* Ag1 Ba2 Cu1(112̄0) surface (space group #160), 6.9 Å thick layer: HSE06 calculated band gap Eg 0.00 eV
* Al6 Cu3 Rh1 (space group #156): r2SCAN+SOC density of states within about 0.4 eV of the Fermi energy 0.177 states/eV per atom
* δ′-NbN (space group #194): optB88-vdW density of states within about 0.4 eV of the Fermi energy 0.210 states/eV per atom
* Hf4 S1 Se6 Te1 (space group #8): r2SCAN+D3(BJ)-ATM formation energy per atom -1.52 eV/atom
* As4 Ga4 In1 P1(112̄0) surface (space group #160), 4.0 Å thick layer: r2SCAN+D3(BJ)-ATM (remark: doubtful: it includes the strain energy of another functional's geometry) γ_surf 0.63 J/m2
* Ti2MnIn (space group P4/mmm), (110) surface, 4.3 Å film: r²SCAN average nearest-neighbor distance 2.497 angstrom, separation of the film's two opposite outermost atomic planes 2.472 angstrom, shortest interatomic distance 2.336 angstrom
* orthorhombic PtSi (space group Pnma), (110) surface, 6.1 Å film: WC E_vac − EF 4.85 eV [experiment: PtSi (Pnma): work function = 5.4 eV (300 K)]
* As2 Cd1 La2 O2 Zn1 (space group #115), P dopant on an O site (P_O) (site 1 of 2), 1-in-16 replacement: r²SCAN cell length a 4.191 angstrom, cell length c 9.292 angstrom, mean distance between the dopant and its 4 nearest neighbours 2.654 angstrom, relative change in mean atomic volume 2.144 %